Calculated properties

PET-MAD-S 1.6+D3(BJ) (machine-learned potential) run on Hf3SnSe8 in P2/m finished: energy of formation = -1.25 eV per atom
GGA-PBEsol run on SnSi8C in R3m, No. 160 finished: energy of formation = 0.28 eV per atom